First-principles data

At the DFT (PBEsol) level, C at the asymmetric 31° grain boundary (-5 -3 4)/(-3 2 1) in θ-CuAl2 (lowest arrangement found, 1.81 solute atoms per nm²) (remark: not checked against measurements) shows an average segregation energy per impurity atom with respect to its preferred site in bulk CuAl₂ (negative = favourable) of -0.73 eV.